LC-ωPBE-D3(BJ)/SMD//B3LYP-D4 with no outer waters run on aqueous conversion of [Ga(H2PO4)2(H2O)4]⁺ (octahedral, singlet, ligand bound by 2 phosphoryl O, protonated at phosphoryl O ×4) to [Ga(H2PO4)(H3PO4)(OH)(H2O)3]⁺ (octahedral, singlet, ligand bound by 2 phosphoryl O, protonated at phosphoryl O ×5), balanced by liquid water; ligand, in any protonation state: phosphate (remark: not checked against measurements) finished: standard Gibbs free energy change at 25 °C = 6.7 kJ mol⁻¹
LC-ωPBE-D3(BJ)/SMD//B3LYP-D4 with no outer waters run on the aqueous conversion of [Hf(O2)(OH)3(H2O)2]⁻ (distorted pentagonal bipyramidal, singlet, ligand bound by 2 O) to [Hf(HO2)(OH)4(H2O)]⁻ (octahedral, singlet, ligand bound by 1 O, protonated at O), balanced by liquid water; ligand, in any protonation state: peroxide (remark: not checked against measurements) finished: standard Gibbs free energy change at 25 °C = 2.0 kJ mol⁻¹
LC-ωPBE-D3(BJ)/SMD//B3LYP-D4 with no outer waters run on aqueous conversion of [PbF(OH)(H2O)2] (seesaw, singlet) to [PbF(OH)(H2O)] (trigonal pyramidal, singlet), H₂O(l) used to balance the equation (remark: not checked against measurements) finished: standard Gibbs free energy change at 25 °C = -8.4 kJ mol⁻¹
ωB97M-V/SMD//B3LYP-D4 with no outer waters run on aqueous conversion of [Fe(C2H4NO2)2(H2O)2]⁺ (octahedral, sextet, ligand bound by 2 amine N and 2 carboxyl O) to [Fe(C2H4NO2)(C2H5NO2)(OH)(H2O)3]⁺ (octahedral, sextet, ligand bound by 1 amine N and 1 carboxyl O, protonated at amine N), balanced by liquid water; ligand, in any protonation state: glycinate (remark: not checked against measurements) finished: standard Gibbs free energy change at 25 °C = 29.8 kJ mol⁻¹
r2SCAN-D4/SMD//B3LYP-D4 with no outer waters run on the aqueous conversion of [Co(OH)2(H2O)4]⁺ (octahedral, singlet) to [Co(OH)2(H2O)4]⁺ (octahedral, quintet) (remark: not checked against measurements) finished: standard Gibbs free energy change at 25 °C = -2.7 kJ mol⁻¹
ωB97M-V/SMD//B3LYP-D4 with no outer waters run on the aqueous conversion of [Ta(C2H3O2)2(OH)3] (distorted pentagonal bipyramidal, singlet, ligand bound by 4 carboxyl O) to [Ta(C2H3O2)(C2H4O2)(OH)4] (octahedral, singlet, ligand bound by 2 carboxyl O, protonated at carboxyl O), balanced by liquid water; ligand, in any protonation state: acetate (remark: not checked against measurements) finished: standard Gibbs free energy change at 25 °C = 18.4 kJ mol⁻¹
PBE0-D3(BJ)/SMD//B3LYP-D4 with no outer waters run on aqueous conversion of [Cu(C2H7NO)(H2O)4]²⁺ (octahedral, doublet, ligand bound by 1 alcohol OH and 1 amine N, protonated at coordinated alcohol O) to [Cu(C2H7NO)(H2O)3]²⁺ (square pyramidal, doublet, ligand bound by 1 alcohol OH and 1 amine N, protonated at coordinated alcohol O), balanced by liquid water; ligand, in any protonation state: ethanolamine (remark: not checked against measurements) finished: standard Gibbs free energy change at 25 °C = 0.8 kJ mol⁻¹
LC-ωPBE-D3(BJ)/SMD//B3LYP-D4 with no outer waters run on aqueous conversion of [TiO(C6H4O2)(OH)2]²⁻ (distorted square pyramidal, singlet, ligand bound by 2 phenolic O) to [Ti(C6H4O2)(OH)4]²⁻ (octahedral, singlet, ligand bound by 2 phenolic O), balanced by liquid water; ligand, in any protonation state: catecholate (remark: not checked against measurements) finished: standard Gibbs free energy change at 25 °C = 21.6 kJ mol⁻¹
ωB97M-V/SMD//B3LYP-D4 with no outer waters run on aqueous conversion of [MoF2(OH)3(H2O)]⁻ (distorted octahedral, triplet) to [MoOF2(OH)(H2O)]⁻ (trigonal bipyramidal, singlet), H₂O(l) used to balance the equation (remark: not checked against measurements) finished: standard Gibbs free energy change at 25 °C = 31.7 kJ mol⁻¹
LC-ωPBE-D3(BJ)/SMD//B3LYP-D4 with no outer waters run on aqueous conversion of [NbO(H2PO4)(OH)2(H2O)2] (distorted octahedral, singlet, ligand bound by 1 phosphoryl O, protonated at phosphoryl O ×2) to [NbO(H2PO4)(OH)2(H2O)] (octahedral, singlet, ligand bound by 2 phosphoryl O, protonated at phosphoryl O ×2), balanced by liquid water; ligand, in any protonation state: phosphate (remark: not checked against measurements) finished: standard Gibbs free energy change at 25 °C = 12.3 kJ mol⁻¹
LC-ωPBE-D3(BJ)/SMD//B3LYP-D4 with no outer waters run on coordination change in water from six-coordinate octahedral [InF₂(OH)(H₂O)₃] to five-coordinate trigonal bipyramidal [InF₂(OH)(H₂O)₂] (both in the singlet state), H₂O(l) used to balance the equation (remark: not checked against measurements) finished: standard Gibbs free energy change at 25 °C = 4.4 kJ mol⁻¹
LC-ωPBE-D3(BJ)/SMD//B3LYP-D4 with no outer waters run on the aqueous conversion of [Fe(C2HO4)(H2O)5]²⁺ (octahedral, sextet, ligand bound by 1 carboxyl O, protonated at carboxyl O) to [Fe(C2HO4)(H2O)4]²⁺ (octahedral, sextet, ligand bound by 2 carboxyl O, protonated at carboxyl O), balanced by liquid water; ligand, in any protonation state: oxalate (remark: not checked against measurements) finished: standard Gibbs free energy change at 25 °C = -9.9 kJ mol⁻¹